compound & case & functional & remark & stretching force constant between Au and N (the 2 nearest N) [eV/Å²] & stretching force constant between Au and N (the 3rd nearest N) [eV/Å²] & stretching force constant between Au and N (the 4th nearest N) [eV/Å²] \\
\hline
Al1 N1 & Au on the Al site, neutral, 2 unpaired electrons & PBEsol & its small supercell probably lowers the symmetry; rough, as its electronic state depends on the k-points; sensitive to a small gap between the defect's levels & 6.7 & 5.4 & 4.9 \\